First-principles data

compound	theory	remark	energy of a surface-bond-breaking form relative to the ground-state intact form [eV]
Ti2 cluster on Rh(111)	PBEsol	the same calculation in r2SCAN+rVV10 missed its lab check; reactions weren't searched for, so a lower one may exist	-0.34
Cu_6 on H-terminated Si(100)-(2×1), one H per dimer atom	r2SCAN+rVV10	this method missed its lab check; reactions weren't searched for, so a lower one may exist	-2.06